{"compound": "bare Si(100), with buckled dimers (p(2×2))", "system": "O atom (bonded to H and C) of intact adsorbed acetylacetone (enol), coverage 0.85 per nm²", "method": "r²SCAN ΔSCF on r²SCAN+rVV10 geometries", "remark": "not checked against measurements; at best metastable, as a reacted form is lower", "core-level O 1s binding-energy shift (relative to O bonded to H and C in gaseous Hacac) [eV]": -1.65, "initial-state part of the O 1s shift (relative to O bonded to H and C in gaseous Hacac) [eV]": 0.19, "final-state (screening) part of the O 1s shift (relative to O bonded to H and C in gaseous Hacac) [eV]": -1.84}
{"compound": "bare CoSi2(111), ending in a Si-Co-Si trilayer", "system": "Ta atom (in Cl3Ta; bonded to 3 Cl, and to 4 Si and 3 Co of the surface) of reacted TaCl5 (split into Cl3Ta (on Co and Si), Cl (on Si) and Cl (on Co and Si)), coverage 0.91 per nm²", "method": "r²SCAN on r²SCAN+rVV10 geometries", "remark": "other products may be lower", "Bader atomic charge q(Ta) in the electronic ground state [e]": 1.59, "Q_Bader of Ta (final state, incl. core-hole charge) [e]": 0.97, "Bader electrons gained by the adsorbate upon core-hole creation (overestimates the charge transfer)": 1.49}